DFT results

formula; space group; system; functional; result
orthorhombic Pd4 Sb4 Sr3; Immm; neutral Sr vacancy defect (12-fold site), 33-atom cell; HISS; density of states within about 0.4 eV of the Fermi level 0.405 states/eV per atom
monoclinic P1 Pd3 Pt1; C2/m; -; PET-MAD-S 1.6 (machine-learned potential); formation energy -0.40 eV per atom
orthorhombic In6 La5 Sr1; Immm; -; HSEsol; density of states within about 0.4 eV of the Fermi level 0.521 states/eV per atom
hexagonal Pt1 Ru3; P63/mmc; substitutional Mn impurity at the Ru site, 16.7% Mn; PBEsol+DMFT; "largest lasting moment of a d shell in the paramagnet 2.250 μB; largest instantaneous moment of a d shell 2.927 μB"